{"compound": "Sr₂AgMg", "space_group": "Amm2, No. 38", "method": "vdW-DF", "remark": "without LO-TO splitting", "highest optical phonon frequency at Γ [1/cm]": 195}